DFT results

AlBa₃O₅ (I4/mcm), Cd at the Al position (CdAl), 1 in every 8 substituted | DFT-r2SCAN | ΔE_sub 8.09 eV
InAgSTe (Cc), (010) slab, 13.0-Å-thick slab | DFT-r2SCAN | calculated direct band gap 1.308 eV
In₃RhMg₂ (Pmma) | v2-sregTM | D(E) averaged from about 0.4 eV below to about 0.4 eV above E_F 0.344 states/eV per atom
Ba2Cd2Sb3 (C2/m), Ag substituting for Cd (site 1 of 2), 12.5% Ag | DFT-r2SCAN | calculated width of the largest electronic gap close to E_F 0.230 eV | calculated occupied-unoccupied gap 0.000 eV
Nb₂TaTiN₄ (P4mm) | PET-OMat-S (machine-learned potential) (remark: without LO-TO splitting) | highest Γ-point phonon frequency 581 1/cm
Sn₃Pd₂RuMg₃ (P6̄2m), (101̄0) slab, 6.6-Å-thick slab | DFT-HSE06 | work function φ 4.27 eV
CuAuZr (P6̄m2), Pd at the Au position (PdAu), with 16.7% palladium | HSE03 | D(E) averaged from about 0.4 eV below to about 0.4 eV above E_F 0.609 states/eV per atom
Fe₃La₂ (P3̄m1), Ru at the Fe position (RuFe) (6-fold site), 1 in every 18 substituted | DFT-PBEsol | ΔE_sub 0.12 eV
Ga₂In₂As₃Sb (Pmm2), Hg at the Ga position (HgGa) (next to 4 As), 1 in every 8 substituted | DFT-HSE06 | ΔE_sub 1.36 eV
Ru₅TaTi₄ (P4/mmm), (110) slab, 6.5-Å-thick slab | DFT-r2SCAN | surface energy per unit area 2.71 J/m2
trigonal NbLiO₃, Ru at the Nb position (RuNb), 1 in every 8 substituted | DFT-PBEsol | net magnetic moment of the simulation cell (spin only) 3 μB | largest local spin magnetic moment μ_spin 1.515 μB
HfTlS₂F (P2₁/m), (100) slab, 15.0-Å-thick slab | HISS+SOC | calculated direct band gap 2.683 eV
HfPt3S2Se6 (Cm), neutral Se vacancy (site 4 of 6), 24-atom cell, from the pure elements | DFT (LDA) (remark: doubtful: it includes the strain energy of another functional's geometry) | E_f 2.43 eV
MnCsO₆At (P312) | DFT-r2SCAN | largest local spin magnetic moment μ_spin 2.732 μB
TiAl3-type InPd₃ | DFT (LDA) | D(E) averaged from about 0.4 eV below to about 0.4 eV above E_F 0.563 states/eV per atom
V₂Mg₃O₈ (R3̄m) | DFT-r2SCAN | volume per atom 11.2 A^3/atom
D019 Co₃Mo (P6₃/mmc), Sc at the Co position (ScCo), 1 in every 18 substituted | BEEF-vdW | D(E) averaged from about 0.4 eV below to about 0.4 eV above E_F 0.996 states/eV per atom | degree of spin polarisation around E_F -0.63 % | net magnetic moment of the simulation cell (spin only) 3.246 μB | largest local spin magnetic moment μ_spin 0.419 μB
AuZn₅Rh₄Y₆ (Amm2) | PET-OMAD-S (machine-learned potential) | S-wave velocity of the polycrystalline material 2.107 km/s | θ_D from elastic constants 260.0 K
Ca₄Po₃Te (Pm3̄m) | DFT-PBEsol (remark: doubtful) | mean clamped-ion dielectric constant 7.683 | mean long-wavelength refractive index 2.772
SnZrHf₄N₈ (Amm2) | mTASK | calculated bandgap 0.83 eV
Ge₃S₂Se (P2₁/m), P at the S position (PS) (site 1 of 2), with 12.5% phosphorus | rVV10 | calculated width of the largest electronic gap close to E_F 0.458 eV | calculated occupied-unoccupied gap 0.000 eV
Al₂Zn₂Mg (I4/mmm), (100) slab, 5.8-Å-thick slab | HSEsol | work function φ 4.15 eV
ScZr4Se8 (R-3m), neutral Se vacancy (3-fold site), 26-atom cell | HSEsol | D(E) averaged from about 0.4 eV below to about 0.4 eV above E_F 0.411 states/eV per atom
V4Mo3Co (P4/mmm), Mn substituting for Mo (8-fold site), 1 in 12 | DFT-PBEsol | lattice parameter a 3.003 Å | c-axis length 11.80 Å | doped-site bond distance d_avg, averaged over the 8 nearest neighbours 2.581 Å | relative variation of the volume per atom -1.122 %